{"compound": "Sb2Te3", "system": "Te recoil, tetradymite structure, recoil atom with 6 Sb bonds, 140-atom supercell at 0 K, r2SCAN+rVV10 equilibrium lattice, kicked along [0.61 -1 0.39 -0.08], 37° off the nearest bond, line of flight 1.6 Å from the Te atom 4.0 Å ahead, one trajectory, recoil energy 20.6 eV", "method": "r²SCAN molecular dynamics", "time of maximum potential energy [fs]": 299.6, "PKA displacement at the potential energy maximum [angstrom]": 4.15, "minimum Sb–Sb distance reached in the cell [angstrom]": 2.71, "minimum Sb–Te distance reached in the cell [angstrom]": 2.23, "minimum Te–Te distance reached in the cell [angstrom]": 2.30}